formula  symmetry  system  functional  result
Mg2MnSe3  Imm2, #44  external pressure of 1 GPa  DFT (PBEsol)  cell length a 4.156 Å; unit-cell parameter b 12.39 Å; cell parameter along the c axis 5.831 Å; crystallographic density Dx 3.765 g/cc; average distance from each atom to its closest neighbor 2.510 Å; shortest Mn–neighbor distance in the first coordination shell 2.483 Å
CaGeS2  Fd-3m, #227  -  HSE06 hybrid DFT  computed direct band gap 2.764 eV; optical transition energy (median) 5.167 eV
MnFe3PtNi3  Imm2, #44  biaxial ε∥ = -0.5%, (001) plane  r2SCAN meta-GGA  average volume per atom 12 Å³/atom
C11b Cr2Al  I4/mmm  -2% uniaxial strain along [100]  HSE06 hybrid DFT  density of states N(E) averaged over approximately EF ± 0.2 eV 0.468 states/eV per atom; average electron speed at the Fermi level 4.865 10⁵ m/s